Calculations on a single arsenic vacancy near the interface of fully strained In₀.₅Al₀.₅As on (001)-oriented In₀.₅Ga₀.₅As (3.7 Å into the In0.5Ga0.5As from interface 1, at a site bonded to 2 Ga + 2 In) with HISS (remark: one site in one model; one charge is only metastable; the same calculation in HSE06 missed its lab check) yield an ε(+3/+1) − E_VBM, In₀.₅Ga₀.₅As of -0.12 eV, an ε(+2/+1) − E_VBM, In₀.₅Ga₀.₅As of -0.41 eV and an ε(+1/0) − E_VBM, In₀.₅Ga₀.₅As of 0.99 eV.
Calculations on an As vacancy with added 2 F near the interface of Al2O3 on cation-terminated In0.5Ga0.5As(001) (2.0 Å into the In0.5Ga0.5As from interface 1, the upper cation-terminated (001) face of In0.5Ga0.5As against Al2O3) with HISS (remark: one site in one model; one charge is only metastable; the same calculation in HSE06 missed its lab check) yield an ε(+1/0) − E_VBM, In₀.₅Ga₀.₅As of 1.45 eV and an ε(+1/-1) − E_VBM, In₀.₅Ga₀.₅As of 1.06 eV.
With HISS, we obtain for an H interstitial near the interface of fully strained In₀.₅Ga₀.₅As on InP(001) (8.9 Å into the In0.5Ga0.5As from interface 1, bonded to 1 As at charge +1, bonded to 1 Ga at charge -1) (remark: one site in one model; one charge is only metastable; the same calculation in HSE06 missed its lab check) an ε(+1/0) − E_VBM, In₀.₅Ga₀.₅As of 1.27 eV and an ε(+1/-1) − E_VBM, In₀.₅Ga₀.₅As of 0.96 eV.